Relaxed structures from a DFT study of one Ne atom in amorphous Ta2O5

They can include metastable forms, forms that only their symmetry keeps from distorting, and reference structures, such as a clean host or a free molecule. Many lattices were held, and may come from another functional. Learned potentials proposed many of the starting structures, and made any amorphous part.

A cell of the film with one added Ne (1 Ne, 75 O and 30 Ta atoms), relaxed in r2SCAN+rVV10:
106
Lattice="11.6248 -0.4066 0.183 -0.3969 11.5827 -0.0749 0.1841 -0.0758 10.8159" pbc="T T T"
O 0.319 11.296 0.1
O 4.256 -0.145 0.373
O 11.065 4.909 0.41
O 0.502 7.664 0.356
Ta 4.914 7.599 0.504
O 7.244 4.022 0.584
O 4.281 4.066 0.861
O 9.743 9.312 0.914
O 1.529 3.833 1.127
O 5.776 6.031 1.059
O 3.068 7.344 1.102
Ta 10.709 -0.366 1.238
Ta 10.288 7.62 1.27
O 3.241 1.938 1.424
O 9.379 3.54 1.426
O 11.186 1.483 1.65
O 2.184 9.94 1.678
Ta 11.348 3.338 1.755
O 9.012 6.374 2.049
Ta 1.644 8.175 2.089
O 5.22 8.515 2.118
Ta 3.467 0.054 2.191
O 5.941 2.535 2.328
Ta 7.651 3.245 2.374
O 7.225 10.829 2.431
Ta 4.189 3.261 2.73
O 11.351 7.987 2.771
O 1.505 6.333 2.947
O 9.888 10.919 2.992
O 4.464 10.825 3.066
O 8.489 1.821 3.311
O 2.014 0.417 3.384
O 7.58 8.324 3.44
Ta 6.015 9.686 3.368
O 11.45 3.779 3.513
O 7.661 4.656 3.505
O 4.179 1.589 3.748
O 2.483 3.438 3.835
O 4.82 4.672 3.813
Ta 8.744 0.065 3.912
Ta 8.049 6.586 3.875
O 1.879 8.794 3.994
Ta 1.445 5.058 4.255
O 6.97 10.833 4.909
Ta 2.671 1.374 5.016
O 6.542 6.403 5.041
O 9.469 6.57 5.04
O 5.486 8.941 5.094
O 2.915 5.762 5.223
O 9.82 0.507 5.383
O 0.951 2.051 5.472
Ta 4.824 5.705 5.539
O 0.197 5.505 5.607
Ta 1.255 9.553 5.557
O 2.231 11.228 5.709
O 11.271 10.344 6.066
O 8.588 9.238 6.258
O 3.897 2.052 6.407
O 11.391 7.926 6.357
Ta 6.665 9.51 6.535
Ta 11.163 0.827 6.69
O 7.025 2.343 6.735
O 5.114 4.35 6.683
Ta 10.438 6.039 6.704
O 2.387 8.756 6.782
O 9.075 4.746 6.958
O 4.473 7.012 6.97
O 10.169 2.321 7.246
Ta 10.139 9.251 7.384
O 7.102 11.043 7.526
Ta 5.318 2.573 7.615
O 4.93 9.751 7.635
Ta 8.47 3.091 7.827
O 9.531 7.357 7.845
O 6.888 7.985 7.797
O 10.112 -0.36 7.94
O 0.917 0.905 7.869
Ta 3.675 8.247 8.078
O 11.525 5.671 8.385
O 0.052 9.916 8.486
O 5.241 0.936 8.596
O 6.736 3.692 8.76
O 2.796 10.471 8.821
O 8.383 1.581 9.047
O 2.314 7.29 9.05
O 8.901 9.368 9.113
Ta 1.166 11.319 9.106
Ta 8.54 -0.258 9.212
O 4.425 3.431 9.287
Ta 7.988 7.634 9.273
O 9.446 3.904 9.392
Ta 4.742 10.853 9.474
O 1.986 4.561 9.627
O 4.913 6.216 9.634
Ta 0.98 6.123 9.685
O 2.374 1.536 9.823
Ne 11.386 2.242 9.816
O 7.603 5.76 9.796
O 4.451 8.82 9.878
O 6.536 10.822 10.071
Ta 5.815 4.728 10.265
O 9.72 6.793 10.377
Ta 2.959 3.075 10.594
O 6.899 8.176 10.656
Ta 9.141 4.914 10.838
O 9.609 0.062 10.858

A cell of the film with one added Ne (1 Ne, 75 O and 30 Ta atoms), relaxed in r2SCAN+rVV10:
106
Lattice="11.6248 -0.4066 0.183 -0.3969 11.5827 -0.0749 0.1841 -0.0758 10.8159" pbc="T T T"
O 0.349 11.259 0.113
O 4.282 -0.141 0.377
O 11.075 4.91 0.416
O 0.503 7.663 0.358
Ta 4.906 7.601 0.504
O 7.246 4.044 0.616
Ne 7.213 1.305 0.749
O 4.287 4.055 0.843
O 9.74 9.316 0.921
O 5.767 6.033 1.058
O 3.066 7.326 1.111
Ta 10.723 -0.362 1.203
O 1.567 3.868 1.154
Ta 10.286 7.625 1.275
O 3.237 1.941 1.421
O 11.199 1.512 1.517
O 9.388 3.585 1.477
Ta 11.369 3.352 1.743
O 2.207 9.931 1.683
O 9.008 6.396 2.069
Ta 1.649 8.171 2.096
O 5.218 8.537 2.104
Ta 3.466 0.062 2.19
O 5.919 2.641 2.449
Ta 7.653 3.285 2.415
O 7.238 10.841 2.417
Ta 4.141 3.291 2.728
O 11.357 7.995 2.771
O 1.498 6.333 2.971
O 9.907 10.98 2.961
O 4.478 10.855 3.059
O 8.474 1.84 3.329
O 2.01 0.404 3.388
O 7.58 8.351 3.44
Ta 6.02 9.703 3.356
O 11.466 3.732 3.517
O 7.675 4.681 3.558
O 4.157 1.603 3.74
O 4.746 4.759 3.768
Ta 8.75 0.08 3.902
O 2.47 3.427 3.872
Ta 8.042 6.615 3.89
O 1.887 8.79 3.998
Ta 1.431 5.053 4.277
O 6.987 10.826 4.893
Ta 2.671 1.368 5.017
O 6.517 6.44 5.034
O 9.457 6.581 5.06
O 5.467 8.966 5.077
O 2.878 5.743 5.283
O 9.828 0.508 5.372
O 0.951 2.039 5.483
Ta 4.806 5.704 5.523
O 0.161 5.475 5.609
Ta 1.258 9.548 5.56
O 2.234 11.221 5.717
O 11.279 10.338 6.063
O 8.584 9.21 6.244
O 3.895 2.04 6.415
O 11.394 7.915 6.357
Ta 6.66 9.496 6.517
O 5.138 4.336 6.643
Ta 11.159 0.829 6.693
O 7.029 2.342 6.743
Ta 10.422 6.027 6.713
O 2.384 8.748 6.792
O 9.063 4.741 6.99
O 4.477 7.005 6.962
O 10.165 2.319 7.25
Ta 10.138 9.235 7.367
O 7.097 11.038 7.479
Ta 5.317 2.572 7.612
O 4.928 9.737 7.63
Ta 8.469 3.074 7.848
O 9.529 7.348 7.848
O 6.883 7.977 7.793
O 10.094 -0.386 7.902
O 0.874 0.924 7.907
Ta 3.68 8.234 8.073
O 11.52 5.676 8.388
O 0.046 9.918 8.482
O 5.25 0.937 8.601
O 6.734 3.671 8.783
O 2.792 10.484 8.813
O 8.367 1.549 9.034
O 2.321 7.27 9.05
O 8.905 9.347 9.099
Ta 1.155 11.317 9.11
Ta 8.537 -0.293 9.17
O 4.41 3.439 9.269
Ta 7.981 7.621 9.267
O 9.467 3.851 9.429
Ta 4.728 10.846 9.464
O 1.955 4.541 9.619
O 4.921 6.215 9.626
Ta 0.975 6.125 9.684
O 2.355 1.537 9.832
O 7.614 5.742 9.789
O 4.432 8.812 9.879
O 6.535 10.746 10.005
Ta 5.815 4.728 10.27
O 9.723 6.783 10.386
Ta 2.951 3.083 10.58
O 6.898 8.159 10.653
O 9.645 0.021 10.786
Ta 9.147 4.903 10.845

A cell of the film with one added Ne (1 Ne, 75 O and 30 Ta atoms), relaxed in r2SCAN+rVV10:
106
Lattice="11.6248 -0.4066 0.183 -0.3969 11.5827 -0.0749 0.1841 -0.0758 10.8159" pbc="T T T"
O 0.334 11.26 0.105
O 4.249 -0.138 0.371
O 11.081 4.928 0.413
O 0.511 7.676 0.358
Ta 4.91 7.597 0.5
O 7.247 4.008 0.567
O 4.279 4.065 0.846
O 9.745 9.314 0.933
O 1.564 3.879 1.131
O 5.779 6.028 1.052
O 3.066 7.331 1.102
Ta 10.721 -0.363 1.222
Ta 10.294 7.621 1.275
O 3.221 1.94 1.423
O 11.21 1.509 1.521
O 9.388 3.592 1.477
Ta 11.37 3.355 1.719
O 2.206 9.934 1.693
O 9.018 6.371 2.047
Ta 1.652 8.171 2.099
O 5.212 8.511 2.116
Ta 3.475 0.06 2.195
O 5.91 2.538 2.309
Ta 7.624 3.236 2.344
O 7.273 10.768 2.42
Ta 4.162 3.265 2.722
O 11.358 7.975 2.779
O 1.523 6.341 2.98
O 4.496 10.843 3.047
O 9.938 10.965 2.985
O 8.448 1.761 3.212
O 2.022 0.411 3.395
O 7.576 8.301 3.443
Ta 6.024 9.677 3.36
O 11.499 3.748 3.485
O 7.604 4.652 3.471
O 4.176 1.594 3.744
O 4.79 4.687 3.799
Ta 8.757 0.054 3.898
O 2.478 3.423 3.854
Ta 8.033 6.564 3.871
O 1.877 8.807 4.004
Ta 1.437 5.049 4.273
Ne 9.467 3.366 4.949
O 6.977 10.834 4.897
Ta 2.67 1.381 5.02
O 6.529 6.395 5.04
O 9.445 6.526 5.049
O 5.486 8.945 5.088
O 2.897 5.728 5.271
O 9.816 0.565 5.365
O 0.951 2.056 5.492
Ta 4.814 5.692 5.538
O 0.162 5.481 5.603
Ta 1.248 9.563 5.563
O 2.222 11.237 5.728
O 11.261 10.359 6.063
O 8.582 9.236 6.245
O 11.378 7.933 6.346
O 3.912 2.047 6.403
Ta 6.664 9.512 6.528
Ta 11.154 0.838 6.701
O 5.132 4.343 6.68
Ta 10.431 6.049 6.718
O 7.051 2.35 6.757
O 2.375 8.752 6.788
O 4.474 7.013 6.958
O 9.069 4.786 7.075
O 10.177 2.324 7.301
Ta 10.131 9.261 7.38
O 7.091 11.045 7.52
Ta 5.332 2.569 7.613
O 4.924 9.751 7.63
O 9.531 7.377 7.849
O 6.886 7.989 7.796
O 10.085 -0.36 7.923
O 0.881 0.925 7.901
Ta 8.482 3.091 7.88
Ta 3.679 8.248 8.067
O 11.538 5.7 8.385
O 0.048 9.925 8.474
O 5.243 0.936 8.599
O 6.735 3.689 8.779
O 2.791 10.482 8.815
O 8.353 1.575 9.083
O 2.332 7.286 9.057
O 8.896 9.369 9.115
Ta 1.16 11.324 9.11
Ta 8.525 -0.266 9.214
O 4.418 3.433 9.275
Ta 7.985 7.632 9.271
O 9.49 3.856 9.454
Ta 4.732 10.851 9.474
O 1.968 4.55 9.606
O 4.92 6.219 9.624
Ta 0.989 6.132 9.683
O 2.353 1.54 9.829
O 7.618 5.753 9.796
O 4.447 8.82 9.877
O 6.526 10.808 10.07
Ta 5.81 4.727 10.263
O 9.728 6.798 10.379
Ta 2.953 3.084 10.58
O 6.897 8.17 10.656
O 9.608 0.038 10.844
Ta 9.147 4.922 10.854

A cell of the film with one added Ne (1 Ne, 75 O and 30 Ta atoms), relaxed in r2SCAN+rVV10:
106
Lattice="11.6248 -0.4066 0.183 -0.3969 11.5827 -0.0749 0.1841 -0.0758 10.8159" pbc="T T T"
O 0.425 11.311 0.148
O 0.571 7.709 0.261
O 3.812 11.402 0.285
O 11.073 4.996 0.441
Ta 4.932 7.588 0.502
O 7.252 4.004 0.558
O 4.313 4.003 0.795
O 5.77 6.002 1.034
O 3.077 7.258 1.04
O 1.605 3.933 1.138
O 9.962 9.309 1.132
Ta 10.782 -0.309 1.232
Ta 10.354 7.54 1.228
O 11.258 1.585 1.394
O 3.189 1.918 1.408
O 9.396 3.591 1.478
Ta 11.402 3.411 1.709
O 2.181 9.85 1.71
O 8.969 6.384 2.009
Ta 1.699 8.06 2.094
O 5.198 8.51 2.116
Ta 3.427 0.007 2.173
O 5.928 2.543 2.327
Ta 7.636 3.271 2.365
O 7.255 10.858 2.46
O -0.19 7.884 2.583
Ta 4.149 3.206 2.684
O 10.329 -0.355 3.048
O 4.455 10.809 3.025
O 1.827 6.266 3.076
O 1.994 0.385 3.38
O 8.447 1.916 3.421
O 7.559 8.349 3.411
Ta 6.019 9.696 3.364
O 11.509 3.762 3.491
O 7.587 4.686 3.474
O 4.179 1.542 3.711
O 4.715 4.687 3.739
Ta 8.013 6.604 3.832
Ta 8.718 0.149 3.937
O 2.472 3.32 3.856
O 1.791 8.79 4.006
Ne 10.09 9.046 4.161
Ta 1.485 4.976 4.315
O 6.475 6.43 4.944
O 6.948 10.86 4.916
Ta 2.676 1.364 4.999
O 9.397 6.557 5.046
O 5.482 8.97 5.081
O 9.785 0.446 5.447
O 0.947 2.009 5.496
O 2.882 5.466 5.49
Ta 4.82 5.614 5.5
O 0.146 5.524 5.551
Ta 1.268 9.533 5.601
O 2.231 11.216 5.709
O 11.29 10.337 6.139
O 8.577 9.246 6.302
O 3.924 2.037 6.384
O 11.38 7.92 6.395
Ta 6.668 9.537 6.525
O 5.299 4.29 6.606
Ta 11.165 0.793 6.72
Ta 10.405 6.035 6.681
O 7.078 2.271 6.78
O 2.436 8.713 6.781
O 4.524 6.966 6.894
O 9.072 4.724 7.001
O 10.174 2.298 7.265
Ta 10.139 9.239 7.437
O 7.087 11.051 7.549
Ta 5.343 2.537 7.605
O 4.919 9.746 7.619
O 9.497 7.346 7.843
O 6.853 8 7.805
O 0.866 0.923 7.938
Ta 8.499 3.056 7.868
O 10.092 -0.385 7.977
Ta 3.755 8.176 8.04
O 11.519 5.699 8.359
O 0.043 9.911 8.54
O 5.243 0.923 8.61
O 6.746 3.645 8.782
O 2.794 10.488 8.798
O 2.374 7.216 8.979
O 8.402 1.563 9.121
Ta 1.176 11.321 9.133
Ta 8.524 -0.279 9.239
O 4.398 3.462 9.21
O 8.899 9.338 9.158
Ta 7.965 7.619 9.256
O 9.512 3.863 9.434
Ta 4.723 10.826 9.467
O 1.915 4.514 9.581
Ta 0.997 6.139 9.634
O 4.949 6.221 9.586
O 2.397 1.546 9.791
O 7.62 5.736 9.774
O 4.457 8.792 9.86
O 6.514 10.8 10.088
Ta 5.816 4.713 10.232
O 9.719 6.8 10.364
Ta 2.953 3.097 10.545
O 6.909 8.157 10.672
Ta 9.138 4.91 10.841
O 9.623 -0.039 10.874

A cell of the film with one added Ne (1 Ne, 75 O and 30 Ta atoms), relaxed in r2SCAN+rVV10:
106
Lattice="11.6248 -0.4066 0.183 -0.3969 11.5827 -0.0749 0.1841 -0.0758 10.8159" pbc="T T T"
O 0.354 11.271 0.122
O 3.814 11.431 0.29
O 11.106 4.913 0.42
O 0.513 7.653 0.377
Ta 4.944 7.617 0.527
O 7.299 4.028 0.613
O 4.334 4.036 0.832
O 9.74 9.356 0.892
O 1.621 3.918 1.146
O 5.794 6.035 1.067
Ta 10.714 -0.342 1.196
O 3.107 7.351 1.171
Ta 10.263 7.663 1.257
O 11.24 1.542 1.363
O 3.24 1.954 1.419
O 9.445 3.688 1.577
Ta 11.432 3.328 1.745
O 2.149 9.919 1.701
O 8.862 6.563 2.01
Ta 1.641 8.153 2.107
O 5.309 8.548 2.117
Ta 3.419 0.064 2.177
O 5.979 2.596 2.404
Ta 7.68 3.344 2.439
O 7.199 10.963 2.443
Ta 4.198 3.251 2.719
O 11.334 7.974 2.767
O 9.904 11.062 2.947
O 1.518 6.261 2.993
O 4.414 10.82 3.04
Ne 10.566 5.529 3.344
O 1.982 0.449 3.375
O 8.518 1.93 3.394
O 0.015 3.827 3.371
Ta 6.008 9.784 3.375
O 7.605 8.494 3.513
O 7.655 4.764 3.554
O 4.197 1.554 3.712
O 4.763 4.729 3.776
Ta 8.746 0.15 3.922
O 2.551 3.365 3.896
Ta 7.976 6.723 3.891
O 1.861 8.761 4.014
Ta 1.439 4.976 4.288
O 6.984 10.905 4.922
Ta 2.695 1.396 5
O 6.416 6.538 4.963
O 9.321 6.665 5.139
O 5.445 9.064 5.099
O 9.856 0.514 5.386
O 2.856 5.628 5.361
O 0.989 2.067 5.533
O 0.09 5.502 5.516
Ta 4.782 5.69 5.527
Ta 1.261 9.558 5.571
O 2.235 11.232 5.686
O 11.288 10.364 6.093
O 8.581 9.27 6.271
O 3.937 2.054 6.394
O 11.377 7.942 6.352
Ta 6.66 9.546 6.529
O 5.213 4.351 6.646
Ta 11.181 0.843 6.714
Ta 10.412 6.063 6.707
O 7.057 2.34 6.757
O 2.377 8.755 6.806
O 9.065 4.771 7.02
O 4.453 7.011 6.956
O 10.175 2.337 7.254
Ta 10.136 9.275 7.392
O 7.072 11.07 7.529
Ta 5.34 2.579 7.615
O 4.929 9.747 7.657
O 6.883 7.992 7.782
O 10.093 -0.346 7.942
O 0.882 0.936 7.934
Ta 8.489 3.089 7.859
O 9.54 7.386 7.867
Ta 3.679 8.242 8.089
O 11.542 5.691 8.347
O 0.043 9.936 8.505
O 5.24 0.951 8.611
O 6.755 3.687 8.791
O 2.793 10.472 8.81
O 8.372 1.58 9.067
O 2.33 7.281 9.077
O 8.886 9.376 9.116
Ta 1.171 11.326 9.128
Ta 8.522 -0.259 9.215
O 4.421 3.471 9.249
Ta 7.982 7.632 9.248
O 9.503 3.854 9.445
Ta 4.731 10.856 9.476
O 1.957 4.553 9.6
O 4.95 6.228 9.638
Ta 0.967 6.13 9.674
O 2.381 1.553 9.833
O 7.649 5.758 9.805
O 4.446 8.817 9.899
O 6.52 10.819 10.08
Ta 5.845 4.74 10.273
O 9.785 6.779 10.364
Ta 2.976 3.106 10.565
O 6.914 8.178 10.646
O 9.576 0.061 10.854
Ta 9.189 4.914 10.853

A cell of the film with one added Ne (1 Ne, 75 O and 30 Ta atoms), relaxed in r2SCAN+rVV10:
106
Lattice="11.3872 -0.148 0.0195 -0.149 11.5945 -0.032 0.0188 -0.0316 11.5878" pbc="T T T"
O 10.63 3.269 0.081
O 8.231 4.262 0.069
Ta 2.93 8.591 0.128
O 1.113 0.968 0.157
O 10.376 6.226 0.279
O 7.47 10.565 0.385
Ta 6.42 4.989 0.486
O 4.799 8.755 0.466
O 2.499 10.368 0.517
O 1.049 8.032 0.735
O 9.683 8.7 1.123
Ta 9.795 4.771 1.176
O 1.679 3.427 1.337
O 8.723 2.301 1.605
O 6.303 3.469 1.627
O 5.435 6.156 1.571
O 3.646 1.03 1.739
Ta 8.299 9.753 1.821
O 7.027 8.358 1.972
O 3.132 7.998 2.157
Ta 5.165 7.966 2.255
O 9.768 11.067 2.398
O 10.957 4.199 2.572
O 8.594 5.381 2.573
Ta 1.193 7.803 2.79
O 0.705 9.716 2.759
Ta 7.309 2.469 2.949
O 6.629 0.795 3.007
Ta 1.415 4.144 3.026
O 1.834 5.921 3.019
O 10.814 6.948 3.077
O 1.279 0.842 3.189
O 5.008 9.775 3.157
Ta 3.042 1.437 3.55
O 3.167 3.262 3.499
O 7.717 10.291 3.62
Ta 11.188 10.993 3.551
O 5.441 7.294 4.069
O 8.748 2.336 4.231
Ta 6.037 10.83 4.244
O 6.237 3.415 4.281
Ta 9.398 6.215 4.256
O 4.581 0.56 4.354
O 8.252 7.743 4.512
O 0.71 3.19 4.583
O 1.556 8.13 4.63
O 9.918 4.556 5.117
O 11.059 9.829 5.129
O 10.63 0.594 5.215
Ta 10.333 2.691 5.202
O 7.619 5.572 5.221
O 2.704 1.426 5.517
Ta 6.638 7.326 5.52
Ne 2.828 5.149 5.643
O 10.532 6.988 5.649
O 6.187 9.304 5.578
Ta 6.27 4.254 5.958
O 6.005 0.016 6.185
Ta 0.492 8.292 6.216
Ta 4.397 1.207 6.333
O 5.51 5.919 6.409
O 4.964 2.962 6.672
Ta 10.142 10.757 6.673
O 8.32 10.641 6.793
O 10.087 2.669 7.034
O 7.606 3.613 7.077
O 1.808 9.71 7.115
O 1.354 6.995 7.26
O 7.201 8.039 7.389
O 10.559 9.056 7.378
Ta 6.546 9.993 7.498
O 4.696 9.66 7.823
O 3.779 0.422 7.861
Ta 9.177 4.079 8.097
O 10.989 -0.027 8.233
O 10.932 4.892 8.239
Ta 2.963 10.228 8.42
O 2.983 5.387 8.462
O 8.29 5.762 8.569
O 6.756 0.037 8.658
Ta 1.076 5.917 8.815
O 5.511 6.914 9.083
Ta 7.507 7.329 9.38
O 8.919 3.007 9.524
O 6.884 9.37 9.483
O 0.483 2.141 9.576
O 1.993 11.423 9.681
Ta 4.248 5.791 9.759
O 0.477 7.344 9.804
O 2.898 8.928 9.806
Ta 0.214 0.253 10.045
O 9.183 7.981 10.017
O 1.401 4.744 10.357
Ta 6.43 11.171 10.428
O 11.183 9.853 10.611
O 5.267 4.447 10.689
O 4.604 11.417 10.694
O 3.051 2.326 10.796
O 9.905 0.616 10.915
O 7.223 1.304 10.972
O 7.137 6.517 11.048
Ta 1.26 3.028 11.058
O 3.304 6.653 11.05
Ta 10.72 8.095 11.153
Ta 8.913 2.146 11.295
Ta 3.088 0.55 11.582

A cell of the film with one added Ne (1 Ne, 75 O and 30 Ta atoms), relaxed in r2SCAN+rVV10:
106
Lattice="11.3872 -0.148 0.0195 -0.149 11.5945 -0.032 0.0188 -0.0316 11.5878" pbc="T T T"
O 10.636 3.272 0.072
O 8.236 4.267 0.062
Ta 2.93 8.601 0.134
O 1.12 0.974 0.154
O 10.385 6.223 0.275
O 7.479 10.542 0.386
Ta 6.428 5.004 0.507
O 4.8 8.764 0.474
O 2.498 10.377 0.523
O 1.05 8.034 0.736
O 9.689 8.692 1.121
Ta 9.798 4.77 1.172
O 1.69 3.442 1.339
O 8.745 2.322 1.606
O 6.31 3.461 1.613
O 5.439 6.16 1.596
O 3.655 1.035 1.726
Ta 8.306 9.74 1.827
O 7.028 8.353 1.982
O 3.13 8 2.162
Ta 5.162 7.974 2.264
O 9.77 11.062 2.4
O 10.959 4.199 2.573
O 8.591 5.384 2.565
Ta 1.192 7.804 2.794
O 0.708 9.718 2.76
Ta 7.319 2.469 2.939
O 6.651 0.789 2.994
Ta 1.414 4.146 3.035
O 1.838 5.921 3.057
O 10.814 6.947 3.075
O 1.269 0.856 3.158
O 5.011 9.786 3.161
Ta 3.039 1.43 3.53
O 3.161 3.256 3.524
Ta 11.192 10.999 3.549
O 7.724 10.286 3.626
O 5.432 7.307 4.078
O 8.756 2.328 4.225
Ta 6.047 10.839 4.243
O 4.6 0.585 4.33
O 6.264 3.437 4.256
Ta 9.393 6.217 4.253
O 8.244 7.744 4.503
O 0.712 3.202 4.598
O 1.552 8.139 4.631
O 9.91 4.558 5.116
O 11.064 9.834 5.13
O 10.639 0.598 5.214
Ta 10.331 2.693 5.202
O 7.615 5.579 5.227
O 2.673 1.341 5.49
Ta 6.635 7.331 5.522
O 10.521 6.996 5.642
O 6.192 9.311 5.58
Ta 6.251 4.26 5.942
O 5.995 0.02 6.185
Ta 0.489 8.29 6.216
Ta 4.374 1.193 6.307
O 5.495 5.924 6.398
O 4.907 2.97 6.576
Ta 10.146 10.76 6.67
O 8.322 10.642 6.784
O 10.056 2.665 7.03
O 7.562 3.615 7.088
O 1.813 9.692 7.124
O 1.338 6.966 7.239
O 7.201 8.038 7.39
O 10.561 9.059 7.378
Ta 6.554 9.99 7.499
O 4.704 9.664 7.827
O 3.775 0.423 7.854
Ta 9.151 4.072 8.096
O 10.993 -0.025 8.232
O 10.91 4.88 8.253
Ta 2.969 10.229 8.421
O 2.979 5.392 8.462
O 8.277 5.757 8.572
O 6.789 0.023 8.668
Ta 1.065 5.907 8.806
Ne 5.542 2.431 9.14
O 5.511 6.913 9.094
Ta 7.506 7.327 9.389
O 8.893 2.995 9.521
O 6.883 9.356 9.489
O 0.491 2.144 9.574
O 1.998 11.425 9.681
Ta 4.235 5.804 9.769
O 0.483 7.343 9.794
O 2.907 8.935 9.812
Ta 0.217 0.257 10.044
O 9.189 7.977 10.012
O 1.406 4.744 10.353
Ta 6.438 11.152 10.435
O 11.187 9.853 10.609
O 5.25 4.484 10.729
O 4.61 11.412 10.686
O 3.057 2.331 10.794
O 9.913 0.621 10.918
O 7.237 1.278 11.001
Ta 1.265 3.031 11.062
O 7.145 6.53 11.063
O 3.293 6.665 11.06
Ta 10.726 8.093 11.148
Ta 8.915 2.148 11.295
Ta 3.094 0.552 11.569

A cell of the film with one added Ne (1 Ne, 75 O and 30 Ta atoms), relaxed in r2SCAN+rVV10:
106
Lattice="11.3872 -0.148 0.0195 -0.149 11.5945 -0.032 0.0188 -0.0316 11.5878" pbc="T T T"
O 10.636 3.269 0.077
O 8.235 4.258 0.06
Ta 2.93 8.588 0.131
O 1.116 0.972 0.163
O 10.38 6.224 0.269
O 7.469 10.56 0.385
Ta 6.421 4.983 0.476
O 4.798 8.751 0.47
O 2.502 10.365 0.522
O 1.048 8.029 0.738
O 9.682 8.698 1.118
Ta 9.799 4.769 1.169
O 1.694 3.454 1.334
O 8.731 2.308 1.609
O 6.306 3.46 1.613
O 5.435 6.147 1.563
O 3.647 1.033 1.744
Ta 8.298 9.748 1.82
O 7.027 8.351 1.969
O 3.13 7.987 2.16
Ta 5.167 7.954 2.255
O 9.761 11.068 2.396
O 10.965 4.206 2.565
O 8.591 5.376 2.561
Ta 1.191 7.805 2.794
O 0.696 9.72 2.752
Ta 7.307 2.467 2.945
O 6.63 0.792 3.012
Ta 1.419 4.151 3.033
O 1.838 5.927 3.077
O 10.813 6.946 3.066
O 1.276 0.845 3.186
O 5.006 9.762 3.161
O 3.167 3.266 3.513
Ta 11.183 10.996 3.546
Ta 3.038 1.439 3.554
O 7.713 10.284 3.618
O 5.457 7.276 4.063
O 8.742 2.348 4.235
Ta 9.394 6.212 4.241
Ta 6.033 10.822 4.244
O 6.23 3.418 4.265
O 4.575 0.553 4.353
O 8.245 7.741 4.499
O 0.714 3.19 4.581
O 1.522 8.158 4.629
O 9.933 4.563 5.103
O 11.043 9.842 5.129
O 10.627 0.605 5.211
Ta 10.334 2.696 5.199
O 7.629 5.564 5.213
O 2.699 1.419 5.517
Ta 6.648 7.317 5.518
O 10.505 7.004 5.641
O 6.187 9.298 5.581
Ta 6.283 4.238 5.952
O 5.999 0.01 6.185
Ne 3.695 7.771 6.177
Ta 0.461 8.302 6.218
Ta 4.393 1.2 6.332
O 5.536 5.896 6.418
O 4.97 2.952 6.665
Ta 10.134 10.777 6.672
O 8.313 10.658 6.787
O 10.098 2.678 7.031
O 7.62 3.594 7.067
O 1.797 9.703 7.132
O 1.306 6.977 7.24
O 7.206 8.038 7.388
O 10.54 9.072 7.379
Ta 6.547 9.992 7.499
O 4.702 9.68 7.846
O 3.769 0.426 7.862
Ta 9.175 4.073 8.105
O 10.983 -0.018 8.238
O 10.923 4.887 8.265
O 2.985 5.418 8.439
Ta 2.957 10.232 8.43
O 8.28 5.753 8.568
O 6.764 0.039 8.66
Ta 1.076 5.919 8.811
O 5.51 6.927 9.086
Ta 7.51 7.327 9.379
O 8.915 2.989 9.523
O 6.892 9.369 9.484
O 0.488 2.142 9.58
Ta 4.247 5.798 9.749
O 1.992 11.423 9.689
O 0.491 7.349 9.805
O 2.9 8.927 9.81
Ta 0.213 0.258 10.05
O 9.191 7.973 10.009
O 1.424 4.737 10.343
Ta 6.43 11.169 10.427
O 11.185 9.853 10.61
O 5.269 4.45 10.674
O 4.604 11.415 10.696
O 3.058 2.322 10.799
O 9.907 0.613 10.925
O 7.225 1.299 10.982
O 7.142 6.516 11.047
O 3.307 6.652 11.049
Ta 1.27 3.03 11.061
Ta 10.723 8.095 11.15
Ta 8.914 2.143 11.299
Ta 3.09 0.548 11.589
